gallium arsenide, Mn_Ga center, charge 0, spin 2, about C3v symmetry, nucleus: Mn with 4 As at 2.50 to 2.52 Å, part of the defect and with the most spin by PBEsol on HSE06 geometries (remark: not checked against measurements) => ⁵⁵Mn quadrupole coupling constant CQ 24.4 MHz
gallium nitride, In_Ga-Mn_Ga complex, charge +1, spin 3/2, about C1 symmetry, nucleus: Mn with 4 N at 1.86 to 1.93 Å, part of the defect and with the most spin by r2SCAN on HSE06 geometries (remark: not checked against measurements) => ⁵⁵Mn quadrupole coupling constant CQ -54.9 MHz